Simulation summary

Compound & System & Theory & Remark & Binding energy offset of the hafnium 4f7/2 photoemission peak from the substrate's own peak [eV] & Hf 4f7/2 initial-state shift vs. the substrate line [eV] & Final-state term of ΔEB(Hf 4f7/2) relative to the substrate peak [eV] \\
\hline
pristine (-111) facet of m-HfO2 & surface Hf atom (bonded to 6 O, and to F of the adsorbate; 0.8 Å below the adsorbate-free surface's top heavy atom) beside the adsorbed product of the step MoF6 → MoF5* + F*, surface coverage 0.76 nm⁻² & r2SCAN ΔSCF on r2SCAN+rVV10 geometries & its lab check passed, but had no case like this; the product may have lower forms; less sure for a transition metal in a compound & 0.13 & -0.03 & 0.16 \\